compound; space group; case; theory; heat of solution of Ge on C's site [eV]; heat of solution of Ge on C's site at saturation [eV]; change of volume by one atom of Ge on C's site [Å³]
V₈C₇; No. 212; dilute limit of Ge doping; DFT-r2SCAN; 4.35; 4.35; 13.1
VTi₅C₄; No. 12; dilute limit of Ge doping; DFT-r2SCAN; 1.30; 2.94; 12.8
TiNb2C3; C2/m; dilute Ge solute; DFT-r2SCAN; 3.54; 3.54; 12.5